First-principles data

## BaCrSeO6 (space group C2)
r2SCAN and HSE06 results
stiffness coefficient c11: 245 GPa
stiffness coefficient c12: 101 GPa
stiffness coefficient c13: 57.1 GPa
stiffness coefficient c22: 224 GPa
stiffness coefficient c23: 53.2 GPa
stiffness coefficient c33: 141 GPa

## Cu2MgSiS4 (space group Pmn21)
r2SCAN results
stiffness coefficient c11: 125 GPa
stiffness coefficient c12: 63.0 GPa
stiffness coefficient c13: 54.3 GPa
stiffness coefficient c22: 118 GPa
stiffness coefficient c23: 49.4 GPa
stiffness coefficient c33: 147 GPa